Simulation summary

1. Ca3LaPd4 (P4/mmm, tetragonal), Mg_Ca (next to 6 Ca and 8 Pd), on 1 of 12 sublattice sites: rev-vdW-DF2 (remark: doubtful: it includes the strain energy of another functional's geometry) substitutional energy 0.49 eV
2. WMoSi2 (P4mm, tetragonal), Ta_Mo, on 1 of 8 sublattice sites: r2SCAN+rVV10 substitutional energy 0.07 eV
3. A15 Nb3Rh, Co_Nb, on 1 of 24 sublattice sites: DFT-HSE06 substitutional energy 1.71 eV
4. Ca2Au3Ga4Al (C222, orthorhombic), Sn_Ga (site 2 of 3), on 1 of 12 sublattice sites: AM05 (remark: doubtful: it includes the strain energy of another functional's geometry) substitutional energy 0.28 eV
5. Hf5Ge3 (P63/mcm, hexagonal), Sc_Hf (8-fold site), on 1 of 20 sublattice sites: r2SCAN+rVV10+SOC (remark: doubtful: it includes the strain energy of another functional's geometry) substitutional energy -0.17 eV
6. Mg2CuGa8 (Cmmm, orthorhombic), Cd_Ga (site 1 of 3), on 1 of 24 sublattice sites: DFT-r2SCAN substitutional energy 0.07 eV
7. In8TeS2Se5 (P3m1, trigonal), Cl_S (site 1 of 2), on 1 of 6 sublattice sites: rVV10 substitutional energy 0.28 eV
8. Ga4As3Sb (Cm), Bi substituting for Sb (site 2 of 2), 1 in 6: PET-OMAD-S (machine-learned potential) substitutional energy 0.55 eV
9. Rh3GeBi2 (Cm), Pb substituting for Bi, 1 in 12: DFT-PBEsol substitutional energy 0.24 eV
10. LaCuO3 (R-3c, rhombohedral), Na_Cu, on 1 of 8 sublattice sites: PET-OMat-S (machine-learned potential) substitutional energy -0.14 eV
11. AgCu6 (R-3, rhombohedral), Zn_Ag, on 1 of 4 sublattice sites: DFT-PBEsol substitutional energy -0.65 eV
12. La2LuScO6 (P-6m2, hexagonal), F_O (next to 3 Lu), on 1 of 24 sublattice sites: SevenNet-0 (machine-learned potential) (remark: doubtful: the cell, or its vacuum, may be too small for this result) substitutional energy 0.03 eV
13. yttrium tetraboride (P4/mbm, tetragonal), Mo_Y, on 1 of 8 sublattice sites: DFT-PBEsol substitutional energy 5.08 eV
14. chalcopyrite MgSiAs2 (I-42d), Pt substituting for Si, 1 in 16: DFT-HSE06 substitutional energy 1.77 eV
15. Cd2Sn2As3Sb (C2, monoclinic), Se_As (site 1 of 2), on 1 of 12 sublattice sites: r2SCAN+SOC (remark: doubtful: it includes the strain energy of another functional's geometry) substitutional energy -0.10 eV
16. MgSc2Al9 (P4/mmm, tetragonal), Hf_Sc, on 1 of 8 sublattice sites: SevenNet-0 (machine-learned potential) substitutional energy 0.08 eV